Formula & Space group & Method & Result \\
\hline
RbZn(HSeO3)2Cl & P2/c & DFT (r2SCAN) & u_rms(Rb) along a at 298 K 0.146 Å; root-mean-square displacement of rubidium atoms along b at 298 K 0.139 Å; rms displacement of Rb along c at 298 K 0.153 Å; u_rms(Zn) along a at 298 K 0.124 Å; root-mean-square displacement of zinc atoms along b at 298 K 0.151 Å; rms displacement of Zn along c at 298 K 0.099 Å \\
Mg2MnAsO6 & P1 & r2SCAN+U & u_rms(As) along a at 298 K 0.052 Å; root-mean-square displacement of arsenic atoms along b at 298 K 0.051 Å; rms displacement of As along c at 298 K 0.054 Å; u_rms(O) along a at 298 K 0.066 Å; root-mean-square displacement of oxygen atoms along b at 298 K 0.066 Å; rms displacement of O along c at 298 K 0.069 Å \\
BiInS3 & Pnma & r2SCAN+rVV10 & u_rms(Bi) along a at 298 K 0.113 Å; root-mean-square displacement of bismuth atoms along b at 298 K 0.100 Å; rms displacement of Bi along c at 298 K 0.131 Å; u_rms(In) along a at 298 K 0.107 Å; root-mean-square displacement of indium atoms along b at 298 K 0.101 Å; rms displacement of In along c at 298 K 0.115 Å \\
CaMgB14 & Imma & DFT (r2SCAN) & u_rms(Ca) along a at 298 K 0.088 Å; root-mean-square displacement of calcium atoms along b at 298 K 0.070 Å; rms displacement of Ca along c at 298 K 0.060 Å; u_rms(Mg) along a at 298 K 0.062 Å; root-mean-square displacement of magnesium atoms along b at 298 K 0.059 Å; rms displacement of Mg along c at 298 K 0.085 Å \\
SrLaAl3O7 & Cmm2 & DFT (r2SCAN) & u_rms(Sr) along a at 298 K 0.071 Å; root-mean-square displacement of strontium atoms along b at 298 K 0.097 Å; rms displacement of Sr along c at 298 K 0.082 Å; u_rms(La) along a at 298 K 0.087 Å; root-mean-square displacement of lanthanum atoms along b at 298 K 0.062 Å; rms displacement of La along c at 298 K 0.073 Å \\
Ba2CaIn2P4 & C2/m & r2SCAN+rVV10 & u_rms(In) along a at 298 K 0.101 Å; root-mean-square displacement of indium atoms along b at 298 K 0.093 Å; rms displacement of In along c at 298 K 0.112 Å; u_rms(P) along a at 298 K 0.105 Å; root-mean-square displacement of phosphorus atoms along b at 298 K 0.095 Å; rms displacement of P along c at 298 K 0.100 Å \\
Rb3BAs2 & C2/c & r2SCAN+rVV10 & u_rms(As) along a at 298 K 0.147 Å; root-mean-square displacement of arsenic atoms along b at 298 K 0.178 Å; rms displacement of As along c at 298 K 0.144 Å \\
InCrSe3 & Pnma & r2SCAN+rVV10 & u_rms(Se) along a at 298 K 0.118 Å; root-mean-square displacement of selenium atoms along b at 298 K 0.105 Å; rms displacement of Se along c at 298 K 0.118 Å \\